Simulation summary

[DFT (PBEsol)] N diffusion along the Σ11 (113)[1-10] symmetric tilt grain boundary in bcc Mo (remark: the same calculation in r2SCAN missed its lab check): energy penalty for substitutional occupancy by N relative to its most stable state there = 1.16 eV, relative energy of interstitial N, referenced to the most stable N state there = 0.00 eV